Simulation summary

| crystal | space group | system | method | remark | result |
|---|---|---|---|---|---|
| AA-stacked bilayer WSe2 (parallel, AbA AbA) | - | 2 GPa pressure applied perpendicular to the layers, first letter is the lowest site, anion sites in capitals | r²SCAN+rVV10 | not checked against measurements | generalized stacking fault energy (enthalpy) relative to AbA BcB 135.98 meV per unit cell; van der Waals gap (distance between facing atomic planes) 3.611 Å |
| initially bare NiSi(010) surface (Pnma, shortest axis b) at an adsorbed Br coverage of 3.5 nm⁻² | - | lateral cell area of 1.13 nm² | rev-vdW-DF2//r²SCAN+rVV10 | a rebuilt layer, which a real surface needn't reach; the starting surface has a lower form | work function 5.23 eV; change in work function from the unmodified surface 0.36 eV |
| Si–Ge hydrolysis (cluster: Si(SiH3)2(OH)-GeH3, model for: SiGe, reagent and solvent: water) | - | +3 explicit H2O, pure H2O, direct, no adduct | LC-ωPBE-D3(BJ)/SMD//B3LYP-D4 | this method missed its lab check; ωB97M-V's barriers for Ge and SiGe are far above those from measured etch rates | free energy of activation ΔG_act (25 °C, max. rise from reactants or any prior minimum) 91.4 kJ mol⁻¹; log10 of the per-bond transition state theory rate in s⁻¹ at 25 °C in pure H2O -3.2 |
| IrAl | Pm-3m | free-standing 1.56 nm diameter [111] nanowire, 74 atoms per repeat, as Al37Ir37, 300 K, current along the wire | DFT-r2SCAN | not checked against measurements; the k-mesh may miscount a channel | ballistic conductance 9.55 G₀; G_ballistic/A 0.387 ×10¹⁵ S/m²; ballistic conductance per unit area normalised by its bulk value 1.26; ratio of electrical conductivity to that of the bulk for a common constant relaxation time 0.530 |
| the reaction cyclo[C(CHCH)CHCHCHCHCH]* + O* → cyclo[C(CHCH)CCHCHCHCH]* + OH* on Mo(321) | - | - | optB88-vdW//rev-vdW-DF2 | the same calculation in rev-vdW-DF2 missed its lab check; the barrier may be too low, as DFT didn't follow the whole path; a lower minimum lies just before the saddle | E_act vs. separately adsorbed reactants 1.42 eV |
| vapor-phase conversion of MoCl4 into MoH(OH)Cl4 via H2O oxidative addition | - | - | r²SCAN-D4//ωB97X-D3(BJ) | the same calculation in ωB97M-V missed its lab check on transition metals' reaction enthalpies | enthalpy of reaction at 298 K 71.1 kJ mol⁻¹ |
| amorphous indium zinc oxide (2:1 In:Zn) with one O replaced by N | - | at an O site originally bonded to Zn at 1.87 Å, In at 2.04 Å, Zn at 2.05 Å, Fermi level at the conduction band minimum, against ½N2 and ½O2 | DFT-HSE06 | a learned potential made the glass; not checked against measurements, and a related check on crystals missed; one site in one model | energy of formation for charge state +1 4.72 eV; energy of formation for charge state -1 4.39 eV |
| baddeleyite-type hafnium dioxide | - | tungsten interstitial (W_i), charge +3, spin 1/2, about C1 symmetry, nucleus: O with 1 W at 2.08 Å and 3 Hf at 2.10 to 2.29 Å, 2.08 Å from the atom with the most spin | r²SCAN on HSE06 geometries | - | nuclear quadrupole coupling constant of ¹⁷O -3.36 MHz; spin density integrated over the atom's Voronoi cell 0.035 electrons |